binary-encounter-Bethe (BEB) theory on Hartree-Fock orbitals with an ωB97M-V threshold gives gaseous FeI2(CO) (name: carbonyldiiodoiron) (remark: not checked against measurements; its ionization threshold is unsure; Hartree-Fock's electronic state may differ from DFT's) an electron-impact TICS at 10 eV of 0.177 Å², an electron-impact TICS at 12 eV of 1.88 Å², an electron-impact TICS at 15 eV of 4.82 Å², an electron-impact TICS at 20 eV of 8.39 Å², an electron-impact TICS at 30 eV of 12.7 Å² and an electron-impact TICS at 50 eV of 15.5 Å².

ωB97M-V/SMD//B3LYP-D4 with 12 explicit outer waters predicts that [Mo(OH)(H2O)5]²⁺ dissolved in water (octahedral coordination, spin quartet) has a mean total intrinsic atomic orbital (IAO) charge of the outer-shell waters of 0.60 e.